{"compound": "MgGaF5", "space_group": "No. 15", "method": "G0W0 with the Bethe-Salpeter equation (from r2SCAN)", "calculated Eg^opt (G0W0+BSE) [eV]": 9.42, "lowest direct exciton energy (G0W0+BSE) [eV]": 9.42, "calculated Eb of the optical-gap exciton [eV]": 1.48}
{"compound": "layered LiNbO2", "method": "G0W0 with the Bethe-Salpeter equation (from r2SCAN)", "calculated Eg^opt (G0W0+BSE) [eV]": 2.33, "lowest direct exciton energy (G0W0+BSE) [eV]": 2.33, "calculated Eb of the optical-gap exciton [eV]": 0.17}
{"compound": "Ba3Sr4O7", "space_group": "No. 71", "method": "G0W0 with the Bethe-Salpeter equation (from r2SCAN)", "calculated Eg^opt (G0W0+BSE) [eV]": 3.98, "lowest direct exciton energy (G0W0+BSE) [eV]": 4.00, "calculated Eb of the optical-gap exciton [eV]": 0.51}
{"compound": "Mg2CdTe3", "space_group": "Cc", "method": "G0W0 with the Wannier-Mott model (from r2SCAN)", "remark": "with the binding by the Wannier-Mott model", "calculated Eg^opt (G0W0+BSE) [eV]": 3.16, "lowest direct exciton energy (G0W0+BSE) [eV]": 3.16}
{"compound": "GaGeO3", "space_group": "No. 162", "method": "G0W0 with the Bethe-Salpeter equation (from r2SCAN)", "calculated Eg^opt (G0W0+BSE) [eV]": 4.48, "lowest direct exciton energy (G0W0+BSE) [eV]": 4.55, "calculated Eb of the optical-gap exciton [eV]": 0.28}
{"compound": "MgBeTe2", "space_group": "I-42d", "method": "G0W0 with the Wannier-Mott model (from r2SCAN)", "remark": "with the binding by the Wannier-Mott model", "calculated Eg^opt (G0W0+BSE) [eV]": 3.51, "lowest direct exciton energy (G0W0+BSE) [eV]": 3.51}
{"compound": "In3AlN4", "space_group": "No. 8", "method": "G0W0 with the Wannier-Mott model (from r2SCAN)", "remark": "with the binding by the Wannier-Mott model", "calculated Eg^opt (G0W0+BSE) [eV]": 1.50, "lowest direct exciton energy (G0W0+BSE) [eV]": 1.50}
{"compound": "LaMoN3", "space_group": "No. 161", "method": "G0W0 with the Wannier-Mott model (from r2SCAN)", "remark": "estimated for the indirect exciton, with the direct one at 2.22 eV, and with the binding by the Wannier-Mott model", "calculated Eg^opt (G0W0+BSE) [eV]": 1.85}
{"compound": "Ba2CdS3", "space_group": "No. 62", "method": "G0W0 with the Bethe-Salpeter equation (from r2SCAN)", "calculated Eg^opt (G0W0+BSE) [eV]": 3.48, "lowest direct exciton energy (G0W0+BSE) [eV]": 3.48, "first singlet exciton binding energy using G0W0 levels [eV]": 0.206}
{"compound": "HfSiO4", "space_group": "No. 141", "method": "G0W0 with the Bethe-Salpeter equation (from r2SCAN)", "remark": "estimated for the indirect exciton, with the direct one at 7.40 eV", "calculated Eg^opt (G0W0+BSE) [eV]": 7.02, "observed": "HfSiO4 (amorphous): band gap 6.0 eV"}
{"compound": "RbGeICl2", "space_group": "Cm", "method": "G0W0 with the Wannier-Mott model (from r2SCAN)", "remark": "with the binding by the Wannier-Mott model", "calculated Eg^opt (G0W0+BSE) [eV]": 1.96, "lowest direct exciton energy (G0W0+BSE) [eV]": 1.96}
{"compound": "ZnBe3Se4", "space_group": "No. 121", "method": "G0W0 with the Wannier-Mott model (from r2SCAN)", "remark": "with the binding by the Wannier-Mott model", "calculated Eg^opt (G0W0+BSE) [eV]": 4.10, "lowest direct exciton energy (G0W0+BSE) [eV]": 4.10}